First-principles data

Task: estimate the r²SCAN with HSE06 band edges result for a thorium interstitial in ThNF (space group R-3m) (in the growth that favours it most) (remark: further charges may be stable).
Answer: formation energy with Fermi level in mid gap 4.92 eV

Q: What does HSE06 give for the (33-1) surface of HgCd2Te3 (space group Cc) (ending in HgCd2Te3 over HgCd2Te3, from the bulk band edges)?
A: The ionization potential is 5.57 eV.